Calculated properties

Compound, Symmetry, Functional, Remark, Longitudinal speed of sound in a polycrystal [km/s], Transverse speed of sound in a polycrystal [km/s], Elastic Debye temperature [K]
SrZn4Pd, P-6m2, PBEsol, -, 4.042, 2.025, 258.7
Ta3VC4, "Pm-3m, #221", PBEsol, -, 7.040, 4.160, 626.4
Ca2SiSe2S2, "Cc, #9", PBEsol, -, 4.452, 2.469, 285.3
Ti2TaAl3, "Cmmm, #65", PBEsol, -, 6.202, 3.547, 466.6
InGaAlP3, "Cm, #8", PBEsol, -, 5.929, 3.318, 393.4
La2ZnHg5Si2, "Amm2, #38", PBEsol, -, 3.475, 1.854, 220.2
VMoSi2Ge2, "Cm, #8", PBEsol, -, 7.294, 4.538, 622.0
Zr2RhZn, "Fm-3m, #225", PET-OMAD-S (machine-learned potential), -, 4.354, 1.329, 173.3
CrFeB8, "P2/m, #10", PBEsol, -, 11.67, 7.378, 1255
V4CrMo5, "Amm2, #38", PBEsol, -, 6.504, 3.249, 451.5
Ti4MoWAl6, "C2/m, #12", HSE06, -, 6.338, 3.330, 444.1
In5GaAs2P2Sb2, "C2, #5", MACE-MPA-0+D3(BJ) (machine-learned potential), -, 4.038, 2.022, 221.0
CdCoNiPb, F-43m, SevenNet-0 (machine-learned potential), -, 3.440, 1.217, 162.3
RbLiSO4, "F-43m, #216", MACE-MPA-0 (machine-learned potential), -, 5.137, 2.638, 342.2
CaAs2O6, "C2/m, #12", PBEsol, doubtful, 3.974, 2.500, 333.3
Sc2TeSe, P-6m2, PBEsol, -, 4.999, 2.837, 334.6